Computed values

| Compound | Symmetry | Method | Result |
|---|---|---|---|
| C15H14N2 | Fdd2 | r²SCAN+rVV10 shifted to the HSE06 gap | refractive index at 589 nm (along a) 1.67; refractive index at 589 nm (along b) 1.79; refractive index at 589 nm (along c) 2.67 |
| YCu₆O₈Br | Fm3̄m | r²SCAN | quadrupole coupling size (O) 7.63 MHz; highest NQR line (O) 2.26 MHz |
| BaTiO₃ | P3̄m1 | r²SCAN | mean Bader basin volume (Ba) 21.4 Å³; mean Bader basin volume (Ti) 6.9 Å³; mean Bader basin volume (O) 12.8 Å³ |
| PuZn₃P₃ | Cmcm | r²SCAN | volume 20 Å³/atom |
| MnP₂S₆ | R3 | r²SCAN+rVV10 | net magnetic moment 0.3 μB/atom |
| Zn₂PdCl₈ | C2/m | HSE | theoretical band gap 2.1 eV |
| FeCo2PtN | P4/mmm | r²SCAN | bulk modulus 231 GPa |
| CuGeP₂ | I4̄2d | r²SCAN | reflectance (450 nm) 30 %; reflectance (550 nm) 18 %; reflectance (633 nm) 19 %; reflectance (650 nm) 27 % |
| CrSbO₅ | C2/c | HSE | sizes of the largest moments within atomic spheres (Cr) 0.78 μB |
| Sc₃Pd₄In₄ | Immm | r²SCAN | reflectance (450 nm) 45 %; reflectance (550 nm) 54 %; reflectance (633 nm) 60 %; reflectance (650 nm) 61 % |
| FrMnAs | P4/nmm | r²SCAN+rVV10 | volume 30 Å³/atom |
| V₆GaGe | Pm3̄ | r²SCAN | density 6.86 g/cm³ |